First-principles data

crystal	space group	case	functional	remark	result
Ba2CaF6	Immm, no. 71	-	HSE06	-	computed band gap 8.6 eV
Ta4PdIr11	P4/mmm, no. 123	middle pair	r²SCAN	-	DOS within ~0.4 eV of EF 0.364 states/eV per atom
MgZnSnO4	Cm	F substituting for O (site 5 of 6), 1 in 16	SevenNet-l3i5 (machine-learned potential)	-	substitution energy E_sub -0.4 eV
LiCu3Cl4	I-42m, no. 121	-	GFN1-xTB (tight binding)	-	single-crystal elastic constant C44 17.22 GPa; highest Γ-point phonon frequency of the simulation cell 335.9 cm⁻¹; νH 0.387; polycrystalline P-wave velocity 4.271 km/s; vt (polycrystal) 1.833 km/s; Debye characteristic temperature from elastic data 226.6 K
InAlAsSb	Pmn2_1, no. 31	(1 1 0) slab, 7.5 Å film	SCAN	doubtful: it includes the strain energy of another functional's geometry	surface energy per unit area 0.5 J/m²
AgFeO2	-	(001) film, about 10 Å thick (on the ordered crystal's own axes), with Na for the outermost Ag	r²SCAN	-	DOS within ~0.2 eV of EF 0.333 states/eV per atom; degree of spin polarisation around EF -8.18 %; maximum atom-resolved spin moment 4.014 μB
Pd3Au4Cu	C2/m, no. 12	neutral Cu monovacancy, 32-atom cell	r2SCAN+SOC	doubtful: the average over energy may be far from the value at the Fermi level itself, and can even change the other way	DOS within ~0.4 eV of EF 0.541 states/eV per atom
Zr2MoAu	P4/mmm, no. 123	-	HSE06	-	computed band gap 0.0 eV
Zr6MnSi2	P31m	neutral Mn interstitial, 27-atom cell	LDA	-	DOS within ~0.4 eV of EF 0.961 states/eV per atom
Cd3Hg2STe4	P1, no. 1	(0 1 0) slab, 6.7 Å film	HSE06	-	computed band gap 1.9 eV
Fe3Ir	Fm-3m, no. 225	Co at the Fe position (next to 8 Fe), 1 in 24	mBEEF	-	DOS within ~0.4 eV of EF 0.518 states/eV per atom; degree of spin polarisation around EF -22.29 %; net spin magnetization integrated over the cell 75.69 μB; maximum atom-resolved spin moment 3.048 μB
MgScPd6	P4/mmm	neutral Mg vacancy, 32-atom cell	r2SCAN+rVV10	-	DOS within ~0.4 eV of EF 0.812 states/eV per atom